First-principles data

r2SCAN+D3(BJ) predicts that Hf3Ti2Se9Te (P3m1) (-4.5% uniaxial strain along [11-20]) has a strain-induced change in total energy of 19.06 meV/atom and a σ (uniaxial, tension positive) of -5.567 GPa.
DFT-r2SCAN gives MnPd3Ni4 (I4/mmm) a polycrystalline transverse sound velocity of 2.853 km s⁻¹ and an elastic-constant Debye temperature TD of 406.8 K.
PET-OMat-S (machine-learned potential) predicts that GeSnTe2 (P4/mmm) (+1.5% shear strain between [001] and [110]) has a strain-induced change in total energy of 0.273 meV/atom and a shearing stress of 0.192 GPa.
DFT-r2SCAN predicts that tetragonal CoFe8 (I4/mmm, #139) has a volume of 12 Å³/atom.
DFT (LDA) predicts that cubic Co7Mn (Fm-3m, #225) (+2% isotropic strain within the (001) plane) has a density of states N(E) averaged over approximately EF ± 0.2 eV of 1.838 states/eV per atom, a near-EF spin polarization of 15.11 % and a maximum site-projected spin moment of 1.393 μ_B.
HSE06+D3(BJ) gives rhombohedral PSe2Sn2 (R-3m, #166) a calculated band gap of 0.0 eV.
r2SCAN+rVV10 gives orthorhombic GeMnO2 (Cmc2_1, #36) (-1% isotropic strain within the (010) plane) a total magnetic moment per atom of 0.0 Bohr magnetons per atom.
DFT-HSE06 predicts that hexagonal CdSSeSn (P6_3mc, #186) has a calculated band gap of 0.9 eV.
optB88-vdW predicts that monoclinic Hf2O8SiTi (P2/m, #10) (at p = 3 GPa) (remark: doubtful) has a CBM effective mass of 1.30 mₑ.
PET-OMat-S (machine-learned potential) gives tetragonal AlMgY2 (P4/mmm, #123) an elastic stiffness c44 of 52.63 GPa, a polycrystalline Poisson's ratio ν (Hill average) of 0.267, a vL (polycrystal) of 4.811 km s⁻¹, a polycrystalline transverse sound velocity of 2.714 km s⁻¹ and an elastic-constant Debye temperature TD of 306.0 K.
DFT-r2SCAN predicts that BaCaMnCoO5 (I4/mmm) (+2% uniaxial strain along [001]) has a volume of 13 Å³/atom.
PBEsol+D3 predicts that orthorhombic C6H5I2N (P2_12_12_1, #19) ((010) plane strained biaxially by +2%, remaining dimensions unchanged) has a harmonic mean of the directional hole effective masses of 5.765 mₑ.